Simulation summary

Crystal	Symmetry	Functional	Remark	net magnetic moment μ [Bohr magnetons per atom]
monoclinic KPrPdO3	#12	r2SCAN	4f moments left out	0.00
Cu3Co3Te2O12	I213	r²SCAN+U	-	0.15
Li3AuS2	Ibam	r²SCAN+rVV10	-	0.00
ZnS (zinc(II) sulfide)	P6$_2$22, #180	r²SCAN+rVV10	-	0.00
Ir$_7$O$_{48}$Sr$_{24}$Zn	P$\bar{1}$, #2	r2SCAN	the magnetic order is undecided	0.06
CuRuTb	Imma, #74	r2SCAN	4f moments left out	0.00
dolomite calcium magnesium dicarbonate	R$\bar{3}$, #148	r²SCAN+U	-	0.00
Hf$_5$NiSb$_3$	P6$_3$/mcm, #193	PBEsol	-	0.00
ordered AlTe$_{0.5}$S$_{2.5}$	P1, #1	r²SCAN+rVV10	-	0.00
B$_4$PuSc	P6/mmm, #191	r2SCAN	-	0.00
orthorhombic chromium(III) vanadate	Cmcm, #63	HSE06	-	0.00
N$_9$Si$_3$Y$_5$	Cmce, #64	r2SCAN	-	0.00
Au$_3$Cs$_2$Sn$_2$	P2$_1$/c, #14	r2SCAN	-	0.00
Ba$_2$Nb$_2$O$_7$	Cmc2$_1$, #36	HSE06	-	0.00
N$_6$Ta$_2$W$_3$	P6$_3$/mcm, #193	r2SCAN	-	0.00
Ag$_4$Hg$_3$Se$_9$Sn$_2$	Cm, #8	r²SCAN+rVV10	-	0.00